Computed values

Rb2TaNbO6 (Pmm2); r²SCAN; distance from niobium to the furthest atom in its first coordination sphere: 2.243 Å
Ta3NbN4O4 (Cm), -2% equibiaxial strain in (100); r²SCAN; distance from niobium to the furthest atom in its first coordination sphere: 2.261 Å; out-of-plane strain ε_⊥ for the (100) orientation: 2.240 %
TaNbCN (Cm), at p = 4.5 GPa; GGA-PBE; distance from niobium to the furthest atom in its first coordination sphere: 2.259 Å; volumetric strain: -1.448 %
HfZrNb2O8 (P2/m), uniaxial strain ε = +0.8% along [001]; GGA-PBE; distance from niobium to the furthest atom in its first coordination sphere: 2.182 Å; average Poisson strain: -0.305 %
RuV2NbO8 (Cm), +0.75% uniaxial strain along [001]; GGA-PBEsol; distance from niobium to the furthest atom in its first coordination sphere: 2.249 Å; average Poisson strain: -0.204 %
Zr4Nb2CN5 (Pm), +1% equibiaxial strain in (100); GGA-PBEsol; distance from niobium to the furthest atom in its first coordination sphere: 2.292 Å; out-of-plane strain ε_⊥ for the (100) orientation: -0.773 %
TaNbO5 (Pm), +1.6% biaxial strain in the (001) plane; GGA-PBEsol; distance from niobium to the furthest atom in its first coordination sphere: 2.216 Å; out-of-plane strain ε_⊥ for the (001) orientation: -0.996 %
YNbO4 (P2_1), uniaxial strain ε = +2.25% along [001]; GGA-PBEsol; distance from niobium to the furthest atom in its first coordination sphere: 2.188 Å; average Poisson strain: -0.458 %
TaNb3P4 (C2), uniaxial strain ε = +0.75% along [100]; r²SCAN; distance from niobium to the furthest atom in its first coordination sphere: 2.557 Å; average Poisson strain: -0.163 %
TaNb3N4 (Imm2), +1.2% equibiaxial strain in (001); GGA-PBEsol; distance from niobium to the furthest atom in its first coordination sphere: 2.218 Å; out-of-plane strain ε_⊥ for the (001) orientation: -0.744 %
HfNb3O8 (Immm), -1.6% equibiaxial strain in (001); r²SCAN; distance from niobium to the furthest atom in its first coordination sphere: 2.141 Å; out-of-plane strain ε_⊥ for the (001) orientation: 0.662 %
Nb2CrSe4 (C2/m), uniaxial strain ε = -1% along [100]; GGA-PBEsol (remark: doubtful); distance from niobium to the furthest atom in its first coordination sphere: 2.904 Å; average Poisson strain: 0.268 %
TaNb3C2N2 (C2/m), +3% equibiaxial strain in (100); GGA-PBE; distance from niobium to the furthest atom in its first coordination sphere: 2.309 Å; out-of-plane strain ε_⊥ for the (100) orientation: -2.423 %
TaNb3O8 (Cmmm), uniaxial strain ε = -0.5% along [001]; GGA-PBEsol; distance from niobium to the furthest atom in its first coordination sphere: 2.075 Å; average Poisson strain: 0.157 %
La3NbO7 (Cmcm); r²SCAN; distance from niobium to the furthest atom in its first coordination sphere: 2.006 Å
Nb2MoReS8 (Pmm2), uniaxial strain ε = +0.8% along [100]; PBE+D3(BJ); distance from niobium to the furthest atom in its first coordination sphere: 2.455 Å; average Poisson strain: -0.135 %